Computed values

BEEF-vdW on rev-vdW-DF2 geometries gives an ordered monolayer of the amine C8H19N (R-NH2 → RNH2*, R = octyl) on bare hexagonal La2O3(0001) (4.99 molecules per nm², 2 per cell) (remark: this kind of calculation missed its lab check; such changes were mostly too negative) a change in work function after coating, taken as the vacuum-level step with band bending neglected of -1.41 eV.

r2SCAN with a full core hole gives an O atom (neighbours Ga at 1.92 Å (which has 5 O), Zn at 1.96 Å (4 O), Zn at 2.08 Å (4 O), In at 2.11 Å (6 O)) in amorphous In-Ga-Zn oxide (In:Ga:Zn = 1:2:1) (defect-free, quenched sample 8, rearranged to a lower form, 1 eV broadening, energy scale calibrated to ZnO's measured peak) (remark: such values missed their lab check; a learned potential made the glass) a leading-edge position of the O K-edge XAS at σ_abs = 0.25 Mb of 532.42 eV, a center of mass of the O K-edge XAS spectrum between 528 and 548 eV of 538.95 eV, an O K-edge XAS peak position (1st of 2 peaks) of 534.5 eV and an O K-edge absorption peak energy (2nd of 2 peaks) of 540.3 eV.

RPBE on r2SCAN+rVV10 geometries predicts that a short-circuited W(110)/Hf0.5Zr0.5O2(001)/W(110) capacitor with a polar Pca2_1 film (t = 8 cation layers, ordered alloy, bcc W strained to film, monodomain, abrupt interfaces, P = 0 for cubic fluorite, +1/2 O per outermost cation at top interface, P up (toward top)) (remark: not checked against measurements) has an out-of-plane electric field in the film (negative when opposite to the polarization) of -0.2 MV/cm.

r2SCAN predicts that Ge at the Σ9 (114)[1-10] symmetric tilt grain boundary in fcc Rh (one solute atom per 1.23 nm²) (remark: only its sign was checked against measurements; the host has moments that may be an artifact; the fracture surfaces are metastable) has a ΔW_sep per solute atom (Rice-Wang), solute at the most stable site of either fracture surface, negative for embrittlement of -1.09 eV and a change in the Griffith work of interfacial separation due to the solute (most stable site on either fracture surface) of -0.14 J m-2.

HSE06 on r2SCAN+rVV10 geometries predicts that a GaSe monolayer on a polar single-layer CuBiP2Se6 substrate (cells: √3×√3 on 1×1, rotation: 30°, strained to fit: polar layer, its dipole: away from GaSe, its contact side: without Cu) (remark: not checked against measurements) has a CB offset of GaSe measured from the polar layer's CB edge of 0.692 eV and a GaSe CB edge vs. vacuum below the polar layer of -2.993 eV.

LAK ΔSCF on r2SCAN geometries gives an In atom (neighbours O at 2.12, 2.15, 2.21, 2.34, 2.48 and 2.61 Å; H at 1.87 Å; nearest metal In at 3.28 Å; 1.87 Å from the defect) at an O vacancy holding two H (charge 0; as two H on metals; the missing O was bonded to 3 In and 1 Ga; nearest metals In at 2.1 Å, Ga at 2.2 Å, In at 2.3 Å, In at 2.4 Å and In at 3.3 Å) in amorphous InGaO_x (In/Ga = 3/1) (remark: not checked against measurements; a learned potential made the glass) an In 3d binding energy relative to the average for indium in the defect-free film of 0.01 eV.

r2SCAN ΔSCF on r2SCAN+rVV10 geometries predicts that a C atom (bonded to 3 H and N; C-N 1.46 Å; one of 4 alike) of intact adsorbed Hf(NMe2)4 on hydroxylated wurtzite ZnO(0001), with 5.6 bridging OH per nm² (coverage 0.92 per nm²) (remark: not checked against measurements; the slab has an unscreened polarization field; a bond of the surface opens) has a C 1s core-level shift (CLS) vs. C bonded to 3 H and N in gas-phase TDMAH, averaged over 8 such atoms of -2.38 eV, a ground-state (initial-state) contribution to the C 1s binding-energy shift relative to C bonded to 3 H and N in gaseous Hf(NMe2)4, averaged over 8 such atoms of -0.99 eV and a screening (final-state) component of the C 1s XPS shift relative to the 8-atom average for C bonded to 3 H and N in free Hf[N(CH3)2]4 molecules of -1.39 eV.

rev-vdW-DF2//r2SCAN+rVV10 gives the etch step (*Ge)(*GeH)2GeF + HF(g) → (*GeH)2GeF2 + *GeH (HF breaking the Ge-Ge back bond) on H-terminated Ge(110) (one H per surface Ge atom) (1.36 nm² surface cell) (remark: r2SCAN+rVV10 missed its lab check on barriers) a barrier height ΔE‡ above the adsorbed pre-reaction complex of 1.63 eV, a transition-state energy relative to the separated reactants of 1.24 eV and an Ea,rev of 1.26 eV.

HSE06 gives a complex of Sc at the Si position and P at the C position in 4H-SiC (4H phase, net charge +1, total spin 1/2, k sites of the carbon and silicon sublattices, approximate point group Cs) an integrated spin density summed over all C sites of 0.86 electrons, an integrated spin density summed over all P sites of 0.01 electrons, an integrated spin density summed over all Sc sites of 0.09 electrons and an integrated spin density summed over all Si sites of 0.04 electrons.

PBEsol on r2SCAN geometries gives Y dissolved in C1 Mo1 (P-6m2) (chemical potentials bounded by the elemental phases or spontaneous vacancy formation, competing compounds not considered) (remark: the same calculation in r2SCAN missed its lab check) a Q (V_Mo mechanism, equilibrium, Mo-rich, from the most stable site) of 8.71 eV and an activation energy for Mo-vacancy-mediated diffusion at equilibrium under C-rich conditions, referenced to the most stable site of 8.26 eV.

HSE06 gives Si on P's site in zinc-blende InP (F-43m) (charge 0, spin 1/2, about Cs symmetry, nucleus: Si with 4 In at 2.55 to 2.65 Å, part of the defect and with the most spin) (remark: sensitive to the k-mesh; the isotropic part lacks core polarization) a smallest-magnitude principal value of the ²⁹Si hyperfine tensor of 30.8 MHz, an intermediate-magnitude principal value of the ²⁹Si hyperfine tensor of 31.2 MHz and a largest-magnitude principal component of A(²⁹Si) of -69.3 MHz.

rev-vdW-DF2//r2SCAN+rVV10 gives initially clean Mo(211) after adsorption of 6.2 Br atoms per nm² (0.97 nm² surface cell) (remark: r2SCAN+rVV10 missed its lab check on level shifts; r2SCAN+rVV10's magnetism here may be an artefact) a Φ of 4.81 eV and a ΔWF vs. unmodified surface of 0.46 eV.